DFT results

Formula & Method & Remark & Result \\
\hline
the reaction RuH2(PF3)4* → RuH2(PF3)3* + PF3* on Al-terminated RuAl(100) & optB88-vdW//rev-vdW-DF2 & the same calculation in rev-vdW-DF2 missed its lab check; only an estimate, as no saddle converged; the top lies below the separated reactants or products & activation barrier from the adsorbed reactant -0.25 eV; energy of the transition state relative to the gas-phase reactant -1.08 eV \\
surface dissociation step SiCl₃CH₃* + * → SiCl₂CH₃* + Cl* on Co/Si-terminated CoSi(100) & rev-vdW-DF2 & this method missed its lab check; an adsorbed state has a lower form, perhaps behind a barrier; DFT didn't follow the whole path & activation barrier from the adsorbed reactant 0.31 eV \\